Computed values

When Ta substituting for Al at the Σ3 (112)[1-10] symmetric tilt grain boundary in IrAl with the CsCl structure (solute coverage of one atom per 0.88 nm²) is calculated with r2SCAN meta-GGA (remark: not checked against measurements), the E_seg,min (from a substitutional site in bulk IrAl, negative if bound) is -0.94 eV.